Computed values

compound; symmetry; system; theory; remark; result
bare β-Si3N4(0001); -; "surface Si atom (bonded to 3 N, and to F of the adsorbate; 0.2 Å below the adsorbate-free surface's top heavy atom) beside reacted CF4 (split into CF2 (on N) and 2 × F (on Si)), coverage 0.67 per nm²"; r2SCAN on r2SCAN+rVV10 geometries; "the surface is metastable, as it has a lower form; other products may be lower"; "Bader charge of Si (ground state) 3.11 e; Bader charge of Si (with the core hole, counting its charge) 3.13 e"
monoclinic hafnium(IV) oxide; -; complex of Si replacing Hf and Ta replacing Hf (Si_Hf–Ta_Hf), charge -1, atom: Si with 3 O at 1.75 to 1.81 Å, part of the defect; r²SCAN; -; Bader charge of Si (ground state) 1.90 e
monoclinic zirconium(IV) oxide; P21/c, monoclinic; complex of La replacing Zr and Si replacing Zr (La_Zr–Si_Zr), charge -1, atom: Si with 4 O at 1.63 to 1.69 Å, part of the defect; r²SCAN; -; Bader charge of Si (ground state) 3.16 e
bare Si(100), with buckled dimers (p(2×2)); -; "surface Si atom (bonded to H and 3 Si; 0.2 Å below the adsorbate-free surface's top heavy atom) beside reacted SiH2(NHtBu)2 (split into C8H21N2Si (on Si) and H (on Si)), coverage 0.42 per nm²"; r2SCAN on r2SCAN+rVV10 geometries; other products may be lower; "Bader charge of Si (ground state) 0.62 e; Bader charge of Si (with the core hole, counting its charge) -0.62 e"
adsorbate-free (111) surface of CoSi2 with Si/Co/Si as its top three atomic layers; -; "surface Si atom (bonded to 3 Co and Si, and to Ni of the adsorbate; 0.1 Å above the adsorbate-free surface's top heavy atom) beside intact adsorbed NiCp2, coverage 0.91 per nm²"; r2SCAN on r2SCAN+rVV10 geometries; partly dissociated, with a bond stretched by over 18%; "Bader charge of Si (ground state) 0.58 e; Bader charge of Si (with the core hole, counting its charge) -0.37 e"
AlN (aluminium nitride); P63mc, hexagonal; decohesion at a (10-10) layer of silicon atoms substituting for aluminum, wurtzite structure, 1.62 Si per nm² or 1 per 4 primitive cells of the plane, neutral cell, cut between atomic planes 1.79 Å apart, with Al and N outermost on both sides, with Si on the relaxed surface after cleaving; r²SCAN; -; "Bader charge of Si 3.07 e; shortest Si-N distance 1.675 Å; height of Si above the outermost host atom -0.96 Å; magnetic moment of Si 0.00 μB"
bare NiSi(010), in the setting Pnma, whose b is the shortest axis; -; "surface Si atom (bonded to 4 Ni and Si, and to O of the adsorbate; 0.1 Å above the adsorbate-free surface's top heavy atom; one of 2 alike) beside intact adsorbed SO2, coverage 0.89 per nm²"; r2SCAN on r2SCAN+rVV10 geometries; "the thin slab distorts; the surface is metastable, as it has a lower form"; "Bader charge of Si (ground state) 0.97 e; Bader charge of Si (with the core hole, counting its charge) 0.31 e"
cubic Y2O3; Ia-3; Si on Y's site next to a vacancy of O, charge -1, on the Y site with 6 O at 2.25 to 2.33 Å, atom: Si with 2 O at 1.73 Å and 2 Y at 2.96 to 2.99 Å, part of the defect; r²SCAN; -; Bader charge of Si (ground state) 0.61 e
hexagonal La2O3; P-3m1; N on O's site next to Si on La's site, charge +2, on the O site with 4 La at 2.37 to 2.45 Å, atom: Si with 3 O at 1.65 to 1.67 Å and 1 N at 1.77 Å, part of the defect; r²SCAN; -; Bader charge of Si (ground state) 3.11 e
Ru(0001) with one hcp-bound O atom per four top-layer Ru atoms (2×2 periodicity); -; Si atom (bonded to O and 3 C) of intact adsorbed SiMe3(OH), coverage 0.99 per nm²; r2SCAN on r2SCAN+rVV10 geometries; the hole is probably overscreened in this small cell; "Bader charge of Si (with the core hole, counting its charge) 2.20 e; adsorbate's gain of Bader electrons with the core hole (which overstates the charge transfer) 0.26"
clean (110) surface of tantalum; -; "Si atom (in ClSi; bonded to Cl, and to 4 Ta of the surface) of reacted Si2Cl6 (split into ClSi (on Ta), 5 × Cl (on Ta) and Si (on Ta)), coverage 0.81 per nm²"; r2SCAN on r2SCAN+rVV10 geometries; other products may be lower; "Bader charge of Si (ground state) 0.10 e; Bader charge of Si (with the core hole, counting its charge) -0.41 e; adsorbate's gain of Bader electrons with the core hole (which overstates the charge transfer) 1.25"
an extra Si atom in amorphous W39Si23N38; -; relaxed from the largest voids, mean over sites; r²SCAN; a learned potential made the glass; "Bader charge of Si (at the easiest hop's saddle) 1.16 e; Bader volume of Si (at the easiest hop's saddle) 11.5 Å³; magnetic moment of Si (at the easiest hop's saddle) 0 μB; distance from Si to its nearest atom (at the easiest hop's saddle) 1.72 Å"
α-cristobalite SiO2(101) slab with single (Q3) silanols at a coverage of 4.9 nm⁻²; -; "Si atom (in C3H9ClSbSiTe; bonded to 3 C and Te) of the adsorbed product of the step O-SbCl2* + Te(SiMe3)2 → O-SbCl(Te(SiMe3))* + SiMe3Cl (earlier: SbCl3 binds at O-H and loses Cl as HCl), coverage 0.61 per nm²"; r2SCAN on r2SCAN+rVV10 geometries; the product may have lower forms; Bader charge of Si (ground state) 2.52 e
wurtzite ZnO(10-10) fluorinated to 11.9 F/nm²; -; "Si atom (in H2ISi; bonded to 2 H and I, and to F of the surface) of reacted SiH2I2 (split into FH2ISi (with F from the slab, with no bond to the surface) and I (on Zn)), coverage 0.75 per nm²"; r2SCAN on r2SCAN+rVV10 geometries; "the surface is metastable, as it has a lower form; other products may be lower"; "Bader charge of Si (ground state) 2.69 e; Bader charge of Si (with the core hole, counting its charge) 1.77 e; adsorbate's gain of Bader electrons with the core hole (which overstates the charge transfer) 0.23"
IrO2; P42/mnm; Si migration by the interstitial mechanism; r²SCAN; -; "Bader charge of Si (in the lowest state) 3.26 e; magnetic moment of Si (in the lowest state) 0 μB; relaxation volume (in the lowest state) 15.3 Å³; shortest Si-O distance (in the lowest state) 1.67 Å"
4H-carborundum; P63mc, hexagonal; complex of B replacing C and S replacing C (B_C–S_C), 4H polytype, charge +1, on the C site with 4 Si at 1.89 Å and the C site with 4 Si at 1.88 to 1.90 Å, atom: Si with 2 C at 1.85 Å, 1 B at 1.87 Å and 1 S at 2.20 Å, 1.9 Å from the defect; r²SCAN; -; "Bader charge of Si (ground state) 2.51 e; change in the Bader charge of Si (from the perfect crystal) -0.23 e"
clean (111) surface of platinum; -; "Si atom (in C2H6Si; bonded to 2 C, and to 2 Pt of the surface) of the adsorbed product of the step SiMe3* → SiMe2* + Me* (earlier: SiMe3(NMe2) dissociates at its bond to NMe2), coverage 0.94 per nm²"; r2SCAN on r2SCAN+rVV10 geometries; "the program warned about the relaxation's electronic state; the product may have lower forms"; "Bader charge of Si (ground state) 2.41 e; Bader charge of Si (with the core hole, counting its charge) 1.20 e; adsorbate's gain of Bader electrons with the core hole (which overstates the charge transfer) 1.60"
sphalerite-type ZnS(110) with one H2S for each top-layer Zn, one third of them dissociated into SH and H; -; "Si atom (in Cl5Si2; bonded to 2 Cl and Si, and to S of the surface) of the adsorbed product of the step S-H* + Si2Cl6 → S-Si(SiCl3)Cl2* + HCl (SiCl3 = trichlorosilyl), coverage 0.82 per nm²"; r2SCAN on r2SCAN+rVV10 geometries; "the surface is metastable, as it has a lower form; the product may have lower forms"; "Bader charge of Si (ground state) 2.27 e; Bader charge of Si (with the core hole, counting its charge) 1.02 e; adsorbate's gain of Bader electrons with the core hole (which overstates the charge transfer) 0.78"
Mo2C (molybdenum hemicarbide); Pbcn, orthorhombic; vacancy-mediated Si diffusion, on Mo's site, paired with a vacancy of Mo, axes a < c < b; r²SCAN; -; "Bader charge of Si (at the transition state) 1.09 e; magnetic moment of Si (at the transition state) 0 μB; relaxation volume (at the transition state) -4.3 Å³; shortest Si-C distance (at the transition state) 2.00 Å; shortest Si-Mo distance (at the transition state) 2.41 Å"
clean (100) surface of copper; -; "Si atom (in C6H16NSi; bonded to 2 H and N, and to 4 Cu of the surface) of reacted SiH3(NiPr2) (split into C6H16NSi (on Cu) and H (on Cu)), coverage 0.99 per nm²"; r2SCAN on r2SCAN+rVV10 geometries; other products may be lower; "Bader charge of Si (ground state) 1.84 e; Bader charge of Si (with the core hole, counting its charge) 1.03 e; adsorbate's gain of Bader electrons with the core hole (which overstates the charge transfer) 1.03"
(111) surface of iridium with 25% of its fcc hollows occupied by oxygen in a 2×2 superstructure; -; Si atom (bonded to C and 3 Cl) of intact adsorbed SiMeCl3, coverage 0.98 per nm²; r2SCAN on r2SCAN+rVV10 geometries; at best metastable, as a reacted form is lower; "Bader charge of Si (ground state) 2.83 e; Bader charge of Si (with the core hole, counting its charge) 1.98 e; adsorbate's gain of Bader electrons with the core hole (which overstates the charge transfer) 0.51"
bare Cu2O(111); -; "Si atom (in Cl3Si; bonded to 3 Cl, and to O of the surface) of reacted SiCl4 (split into Cl3Si (on Cu and O) and Cl (on Cu)), coverage 0.81 per nm²"; r2SCAN on r2SCAN+rVV10 geometries; "another termination may be more stable; the surface is metastable, as it has a lower form; includes a rearrangement of the slab; other products may be lower; less sure, as electrons probably drifted into a level that the hole pulls down"; "Bader charge of Si (with the core hole, counting its charge) 2.51 e; adsorbate's gain of Bader electrons with the core hole (which overstates the charge transfer) 0.47"
clean (010) surface of β-Ga2O3; -; "Si atom (in H5Si2; bonded to 3 H and Si) of reacted Si2H6 (split into H5Si2 (on O) and H (on Ga)), coverage 0.73 per nm²"; r2SCAN on r2SCAN+rVV10 geometries; "the surface is metastable, as it has a lower form; other products may be lower"; "Bader charge of Si (ground state) 1.76 e; Bader charge of Si (with the core hole, counting its charge) 0.83 e; adsorbate's gain of Bader electrons with the core hole (which overstates the charge transfer) 0.24"
hafnon (hafnium(IV) silicate); -; complex of Y replacing Hf and a H interstitial (Y_Hf–H_i), charge 0, atom: Si with 4 O at 1.60 to 1.69 Å, 2.2 Å from the defect; r²SCAN; -; "Bader charge of Si (ground state) 3.18 e; change in the Bader charge of Si (from the perfect crystal) -0.01 e"